DFT results

Q: What does r2SCAN give for Li2BaCaAs2 (P-3m1)?
A: The volume per atom is 23.6 Å3/atom.

Task: estimate the N12 result for VTaO4 (F222) (remark: not the ground state).
Answer: volume per atom 11.8 Å3/atom

Q: What does PBEsol give for Ag2CdGeS2Se2 (Fmm2)?
A: The volume per atom is 23.9 Å3/atom.

Task: estimate the PET-MAD-S 1.6 (machine-learned potential) result for Cd4SrO5 (I4/m).
Answer: volume per atom 13.8 Å3/atom